## Mo$_{4}$Ta$_{5}$ in P$\bar{3}$m1, No. 164, hafnium-on-tantalum substitution ($\mathrm{Hf_{Ta}}$) (site 3 of 3), 1-in-20 replacement
optB88-vdW results
electronic DOS in a window of about ±0.4 eV centered on the Fermi energy: 0.827 states/eV per atom

## cubic AlPt$_{3}$, silicon-on-aluminum substitution ($\mathrm{Si_{Al}}$), 1-in-8 replacement
r2SCAN meta-GGA results
length of lattice vector a: 3.887 Å
mean distance between the dopant and its 12 nearest neighbours: 2.743 Å
relative change in volume per atom: -0.180 %

## Ti2Pt2Cu2InAl in P-4m2
SG4 results
electronic DOS in a window of about ±0.4 eV centered on the Fermi energy: 0.437 states/eV per atom

## AuZrHf$_{2}$N in P4/mmm, No. 123
r2SCAN meta-GGA results
electronic DOS in a window of about ±0.4 eV centered on the Fermi energy: 0.550 states/eV per atom
Hill shear modulus: 88.89 GPa
modulus of elasticity (Hill average): 229.1 GPa
mixing energy relative to Hf$_{3}$AuN and Zr$_{3}$AuN in the Pm$\bar{3}$m structure: -0.173 meV atom⁻¹
polycrystalline Poisson's ratio ν (Hill average): 0.288
v$_{L}$ (polycrystal): 4.832 km s⁻¹

## V-phase AlSc$_{2}$Si$_{2}$, cadmium-on-aluminum substitution ($\mathrm{Cd_{Al}}$), 1-in-6 replacement
r2SCAN meta-GGA results
length of lattice vector a: 6.627 Å
c-axis length: 3.991 Å
mean distance between the dopant and its 4 nearest neighbours: 2.687 Å
relative change in volume per atom: 1.130 %

## CoCu$_{2}$Br$_{4}$ in I$\bar{4}$2m, No. 121, (101) slab, film 4.9 angstroms in thickness
HISS results
remark: doubtful: it includes the strain energy of another functional's geometry
surface energy: 0.1 J/m²

## CsKMg2As2 in P4mm
PET-MAD-S 1.6 (machine-learned potential) results
bulk elastic modulus: 20 GPa

## InSb$_{3}$S$_{6}$ in P2$_{1}$/m, No. 11, two-dimensional crystal, 2 ML
rVV10 results
remark: doubtful: the cells may differ in a second way, such as a distortion that only some of them made, so their differences needn't come from the stated change
average layer-to-layer distance: 10.53 Å

## AuNiAg$_{2}$ in Cmmm, No. 65
r2SCAN meta-GGA results
calculated electronic band gap: 0.0 eV

## Cu$_{2}$NiRu in R3m, No. 160
SOGGA results
remark: doubtful: it includes the strain energy of another functional's geometry
formation enthalpy: 0.1 eV atom⁻¹

## PtNi$_{3}$V$_{2}$Si$_{6}$ in Fmm2, No. 42
optPBE-vdW results
electronic DOS in a window of about ±0.4 eV centered on the Fermi energy: 0.677 states/eV per atom
spin polarization near the Fermi level: 11.07 %
maximum site-projected spin moment: 0.253 μ_B

## Cu$_{7}$Ge in Fm$\bar{3}$m, No. 225, bismuth-on-germanium substitution ($\mathrm{Bi_{Ge}}$), 1-in-4 replacement
BLYP results
remark: doubtful
electronic DOS in a window of about ±0.4 eV centered on the Fermi energy: 0.314 states/eV per atom

## ZnCuIr$_{2}$ in P4mm, No. 99
r2SCAN meta-GGA results
length of lattice vector a: 2.727 Å
c-axis length: 7.259 Å
D$_{calc}$: 15.79 g/cc
average nearest-neighbor distance ⟨d$_{NN}$⟩: 2.622 Å
shortest interatomic distance d$_{min}$: 2.585 Å

## HgRb in P$\bar{1}$, No. 2
r2SCAN meta-GGA results
formation enthalpy: -0.3 eV atom⁻¹

## TcUC$_{2}$ in Pnma, No. 62, (001) slab, film 11.0 angstroms in thickness
optPBE-vdW results
WF: 4.8 eV

## Cs4TeHI in I4mm, (100) surface, 14.1 Å film
WC results
electron affinity (EA): 0.8 eV